We ran DFT-HSE06 on Zn substituting for Ga at the Pt(001)/GaAs(001) interface (1.56×10¹⁴ cm⁻²) (remark: an idealized interface; the same calculation in r2SCAN failed its lab check on Si and Ge) and found that its energy relative to the main interface site (in place of Ga, in the interior of GaAs) is 0.62 eV and its energy relative to the main interface site (in place of Ga, in the third atomic layer of GaAs) is 0.00 eV.

When O as an interstitial at the interface of GaAs on Ge(001) (1.55×10¹⁴ per cm²) is calculated with DFT-HSE06 (remark: a nearly equal site gives another shift), the energy relative to the main interface site (as an interstitial, in the interior of Ge) is 0.11 eV, the energy relative to the main interface site (as an interstitial, in the interface) is 0.00 eV and the energy relative to the main interface site (as an interstitial, in the interior of GaAs) is 0.55 eV.

We ran DFT-HSE06 on Sb on the shared Ge/Si sublattice at the interface of C49-TiSi₂(010) with Si₀.₅Ge₀.₅(001) (1.62×10¹⁴ cm⁻²) (remark: a lone dopant may differ; an idealized interface; the same calculation in r2SCAN failed its lab check) and found that its energy relative to the main interface site (in place of Ge, in the interior of Si0.5Ge0.5) is 1.31 eV, its energy relative to the main interface site (in place of Si, in the third atomic layer of Si0.5Ge0.5) is 0.72 eV, its energy relative to the main interface site (in place of Si, in the first atomic layer of C49-TiSi2) is 0.00 eV and its energy relative to the main interface site (in place of Si, in the interior of C49-TiSi2) is 1.85 eV.

We ran DFT-r2SCAN on B in place of Ge or Si at the interface of Si0.5Ge0.5 on Ge(001) (1.55×10¹⁴ per cm²) (remark: the alloy is an ordered stand-in) and found that its energy relative to the main interface site (in place of Ge, in the interior of Ge) is -0.02 eV, its energy relative to the main interface site (in place of Ge, in the sixth atomic layer of Ge) is -0.01 eV, its energy relative to the main interface site (in place of Ge, in the third atomic layer of Ge) is 0.00 eV, its energy relative to the main interface site (in place of Ge, in the second atomic layer of Ge) is 0.02 eV, its energy relative to the main interface site (in place of Ge, in the first atomic layer of Ge) is 0.00 eV and its energy relative to the main interface site (in place of Si, in the second atomic layer of Si0.5Ge0.5) is 0.03 eV.

We ran DFT-r2SCAN on Ti₅Si₃(0001) contact on Si₀.₅Ge₀.₅(111) with P at the Ge or Si site of the interface (1.88×10¹⁴ cm⁻²) (remark: another sort of site lies lower; the contact is strongly strained; an idealized interface; this method failed its lab check) and found that its energy relative to the main interface site (in place of Si, in the second atomic layer of Ti5Si3) is 0.00 eV, its energy relative to the main interface site (in place of Si, in the third atomic layer of Ti5Si3) is 0.82 eV, its energy relative to the main interface site (as an interstitial, in the interior of Ti5Si3) is -1.49 eV and its energy relative to the main interface site (in place of Si, in the interior of Ti5Si3) is 0.76 eV.

When Al in place of Ge or Si at the interface of Si0.75Ge0.25 on Si(001) (1.69×10¹⁴ per cm²) is calculated with DFT-HSE06 (remark: the alloy is an ordered stand-in), the energy relative to the main interface site (in place of Si, in the interior of Si) is 0.19 eV, the energy relative to the main interface site (in place of Si, in the first atomic layer of Si0.75Ge0.25) is 0.05 eV, the energy relative to the main interface site (in place of Si, in the second atomic layer of Si0.75Ge0.25) is 0.00 eV and the energy relative to the main interface site (in place of Si, in the interior of Si0.75Ge0.25) is -0.04 eV.

When Br in an interfacial interstitial site of the Si₀.₅Ge₀.₅/Ge(001) heterostructure (1.55×10¹⁴ cm⁻²) is calculated with DFT-r2SCAN (remark: the alloy is an ordered stand-in), the energy relative to the main interface site (as an interstitial, in the interior of Ge) is 0.09 eV, the energy relative to the main interface site (as an interstitial, in the interface) is 0.00 eV and the energy relative to the main interface site (as an interstitial, in the interior of Si0.5Ge0.5) is 0.06 eV.

We ran DFT-HSE06 on Br as an interstitial at the interface of Si0.5Ge0.5 on Si(110) (1.19×10¹⁴ per cm²) (remark: another sort of site lies lower; the alloy is an ordered stand-in) and found that its energy relative to the main interface site (as an interstitial, in the interior of Si) is 0.19 eV, its energy relative to the main interface site (in place of Ge, in the first atomic layer of Si0.5Ge0.5) is -0.06 eV, its energy relative to the main interface site (as an interstitial, in the interface) is 0.00 eV and its energy relative to the main interface site (as an interstitial, in the interior of Si0.5Ge0.5) is -0.02 eV.

We ran DFT-r2SCAN on Sn in place of Ge or Si at the interface of Si0.5Ge0.5 on Si(110) (1.19×10¹⁴ per cm²) (remark: the alloy is an ordered stand-in) and found that its energy relative to the main interface site (in place of Si, in the interior of Si) is 0.01 eV, its energy relative to the main interface site (in place of Si, in the fifth atomic layer of Si) is 0.01 eV, its energy relative to the main interface site (in place of Si, in the third atomic layer of Si) is 0.00 eV, its energy relative to the main interface site (in place of Si, in the second atomic layer of Si) is 0.01 eV, its energy relative to the main interface site (in place of Si, in the first atomic layer of Si) is 0.00 eV and its energy relative to the main interface site (in place of Si, in the second atomic layer of Si0.5Ge0.5) is 0.02 eV.

When (0001)-oriented Ti₅Si₃ contact on (111)-oriented silicon, with arsenic substituted for silicon at the interface (1.95×10¹⁴ cm⁻²) is calculated with DFT-HSE06 (remark: another sort of site lies lower; the contact is strongly strained; an idealized interface; the same calculation in r2SCAN failed its lab check), the energy relative to the main interface site (in place of Si, in the interior of Si) is 1.28 eV, the energy relative to the main interface site (in place of Si, in the third atomic layer of Si) is 0.57 eV, the energy relative to the main interface site (in place of Si, in the second atomic layer of Ti5Si3) is 0.00 eV, the energy relative to the main interface site (as an interstitial, in the interface) is -0.57 eV and the energy relative to the main interface site (in place of Si, in the interior of Ti5Si3) is 0.18 eV.

We ran DFT-HSE06 on the As-on-N substitutional defect at the interface of Al₀.₂₅Ga₀.₇₅N on (0001)-oriented GaN (2.85×10¹⁴ cm⁻²) and found that its energy relative to the main interface site (in place of N, in the interior of GaN) is 0.02 eV, its energy relative to the main interface site (in place of N, in the fourth atomic layer of GaN) is 0.00 eV, its energy relative to the main interface site (in place of N, in the second atomic layer of GaN) is 0.01 eV and its energy relative to the main interface site (in place of N, in the interior of Al0.25Ga0.75N) is 0.33 eV.

We ran DFT-HSE06 on nitrogen occupying the silicon site at the interface of GaP grown on (001)-oriented silicon (1.69×10¹⁴ cm⁻²) (remark: another sort of site lies lower) and found that its energy relative to the main interface site (in place of Si, in the interior of Si) is 0.55 eV, its energy relative to the main interface site (in place of Si, in the second atomic layer of Si) is 0.00 eV and its energy relative to the main interface site (as an interstitial, in the interface) is -0.29 eV.

When Pt_Ni substitutional defect at the interface between NiGe(001) and Ge(001) (1.03×10¹⁴ cm⁻²) is calculated with DFT-r2SCAN (remark: the contact is strongly strained; an idealized interface; this method failed its lab check), the energy relative to the main interface site (in place of Ge, in the interior of Ge) is 1.69 eV, the energy relative to the main interface site (in place of Ni, in the fourth atomic layer of NiGe) is 0.00 eV, the energy relative to the main interface site (in place of Ni, in the fifth atomic layer of NiGe) is 0.08 eV and the energy relative to the main interface site (in place of Ni, in the interior of NiGe) is 0.18 eV.

When an interfacial N_Ge or N_Si defect in the Si₀.₅Ge₀.₅/Si(111) heterostructure (1.95×10¹⁴ cm⁻²) is calculated with DFT-r2SCAN (remark: another sort of site lies lower; the alloy is an ordered stand-in), the energy relative to the main interface site (as an interstitial, in the interior of Si) is 0.25 eV, the energy relative to the main interface site (in place of Si, in the interior of Si) is 0.17 eV, the energy relative to the main interface site (in place of Si, in the sixth atomic layer of Si) is 0.17 eV, the energy relative to the main interface site (in place of Si, in the third atomic layer of Si) is 0.13 eV, the energy relative to the main interface site (in place of Si, in the second atomic layer of Si) is 0.06 eV and the energy relative to the main interface site (in place of Si, in the first atomic layer of Si) is 0.17 eV.

We ran DFT-r2SCAN on C in place of Ge at the interface of NiGe(010) on Ge(001) (1.55×10¹⁴ per cm²) (remark: an idealized interface; this method failed its lab check) and found that its energy relative to the main interface site (in place of Ge, in the second atomic layer of NiGe) is 0.27 eV, its energy relative to the main interface site (in place of Ge, in the interior of NiGe) is 0.99 eV and its energy relative to the main interface site (in place of Ni, in the interior of NiGe) is 0.98 eV.

When S substituting for Si at the PtSi(001)/Si(001) interface (0.84×10¹⁴ cm⁻²) is calculated with DFT-HSE06 (remark: another sort of site lies lower; an idealized interface; the same calculation in r2SCAN failed its lab check), the energy relative to the main interface site (in place of Si, in the interior of Si) is 2.20 eV, the energy relative to the main interface site (in place of Si, in the third atomic layer of Si) is 0.44 eV, the energy relative to the main interface site (in place of Si, in the first atomic layer of Si) is 0.00 eV, the energy relative to the main interface site (as an interstitial, in the interface) is -0.54 eV and the energy relative to the main interface site (in place of Si, in the interior of PtSi) is 2.93 eV.

When TiC(111)/4H-SiC(0001̄) interface with O substituted for C (3.05×10¹⁴ cm⁻²) is calculated with DFT-HSE06 (remark: a lone dopant may differ; an idealized interface; the same calculation in r2SCAN failed its lab check on Si and Ge), the energy relative to the main interface site (in place of C, in the interior of 4H-SiC) is 2.73 eV, the energy relative to the main interface site (in place of C, in the third atomic layer of 4H-SiC) is 3.06 eV, the energy relative to the main interface site (in place of C, in the second atomic layer of TiC) is 0.00 eV and the energy relative to the main interface site (in place of C, in the interior of TiC) is -1.25 eV.

When Bi in place of As at the interface of In0.5Al0.5As on In0.5Ga0.5As(001) (1.44×10¹⁴ per cm²) is calculated with DFT-HSE06, the energy relative to the main interface site (in place of As, in the interior of In0.5Ga0.5As) is 0.00 eV, the energy relative to the main interface site (in place of As, in the third atomic layer of In0.5Ga0.5As) is 0.00 eV, the energy relative to the main interface site (in place of As, in the first atomic layer of In0.5Ga0.5As) is 0.08 eV and the energy relative to the main interface site (in place of As, in the interior of In0.5Al0.5As) is 0.16 eV.

When interfacial B_Si in the graded model of SiO₂ on Si(111) (1.95×10¹⁴ cm⁻²) is calculated with DFT-HSE06 (remark: a nearly equal site gives another shift; energies inside the insulator are largely the cost of charging the slab; an idealized interface; this method failed its lab check), the energy relative to the main interface site (in place of Si, in the interior of Si) is 0.11 eV, the energy relative to the main interface site (in place of Si, in the third atomic layer of Si) is 0.00 eV and the energy relative to the main interface site (in place of Si, in the second atomic layer of Si) is 0.10 eV.

When Si₀.₅Ge₀.₅ on Ge(001) with a substitutional Be impurity (Ge or Si site) at the interface (1.55×10¹⁴ cm⁻²) is calculated with DFT-r2SCAN (remark: the alloy is an ordered stand-in), the energy relative to the main interface site (in place of Ge, in the interior of Ge) is -0.07 eV, the energy relative to the main interface site (in place of Ge, in the sixth atomic layer of Ge) is -0.05 eV, the energy relative to the main interface site (in place of Ge, in the third atomic layer of Ge) is 0.00 eV, the energy relative to the main interface site (in place of Ge, in the second atomic layer of Ge) is 0.04 eV, the energy relative to the main interface site (in place of Ge, in the first atomic layer of Ge) is 0.18 eV and the energy relative to the main interface site (in place of Si, in the first atomic layer of Si0.5Ge0.5) is 0.20 eV.

We ran DFT-r2SCAN on (112̄0)-oriented Sc₃Si₅ contact on (001)-oriented silicon, with gallium substituted for silicon at the interface (1.12×10¹⁴ cm⁻²) (remark: a lone dopant may differ; an idealized interface; this method failed its lab check) and found that its energy relative to the main interface site (in place of Si, in the interior of Si) is 1.06 eV, its energy relative to the main interface site (in place of Si, in the seventh atomic layer of Si) is 0.86 eV, its energy relative to the main interface site (in place of Si, in the third atomic layer of Si) is 0.41 eV, its energy relative to the main interface site (in place of Si, in the second atomic layer of Si) is 0.14 eV, its energy relative to the main interface site (in place of Si, in the first atomic layer of Si) is 0.00 eV and its energy relative to the main interface site (in place of Si, in the first atomic layer of Sc3Si5) is 0.19 eV.

When aluminum occupying the silicon site at the interface of GaP grown on (001)-oriented silicon (1.69×10¹⁴ cm⁻²) is calculated with DFT-r2SCAN, the energy relative to the main interface site (in place of Si, in the interior of Si) is 1.04 eV, the energy relative to the main interface site (in place of Si, in the seventh atomic layer of Si) is 1.05 eV, the energy relative to the main interface site (in place of Si, in the third atomic layer of Si) is 0.98 eV and the energy relative to the main interface site (in place of Si, in the first atomic layer of Si) is 0.00 eV.

We ran DFT-HSE06 on Al- or In-site Fe at the In₀.₅Al₀.₅As-on-InP(001) interface (1.43×10¹⁴ cm⁻²) and found that its energy relative to the main interface site (in place of In, in the interior of InP) is 0.03 eV, its energy relative to the main interface site (in place of In, in the third atomic layer of InP) is 0.00 eV, its energy relative to the main interface site (in place of In, in the first atomic layer of InP) is 0.03 eV and its energy relative to the main interface site (in place of Al, in the interior of In0.5Al0.5As) is 0.11 eV.

We ran DFT-r2SCAN on SiO₂ layer on 4H-SiC(0001) with Si replaced by Al at the interface (1.74×10¹⁴ cm⁻²) (remark: energies inside the insulator are largely the cost of charging the slab; an idealized interface; this method failed its lab check) and found that its energy relative to the main interface site (in place of Si, in the interior of 4H-SiC) is 0.51 eV, its energy relative to the main interface site (in place of Si, in the fifth atomic layer of 4H-SiC) is 0.50 eV, its energy relative to the main interface site (in place of Si, in the third atomic layer of 4H-SiC) is 0.30 eV, its energy relative to the main interface site (in place of Si, in the first atomic layer of 4H-SiC) is 0.00 eV and its energy relative to the main interface site (in place of Si, in the interior of SiO2) is 1.50 eV.